{"compound": "RhAl", "space_group": "Pm-3m", "system": "Li migration by the vacancy mechanism, on Al's site, paired with a vacancy of Al", "method": "RPBE on r²SCAN geometries", "remark": "the same calculation in r2SCAN missed its lab check; may not be converged with the cell's size", "extrinsic diffusion activation energy (fixed vacancy concentration) [eV]": 2.20}